Within rev-vdW-DF2, the (10-10) surface of CaN2Ta (space group R-3m) (4.5 Å slab) is found to have a work function φ of 3.19 eV.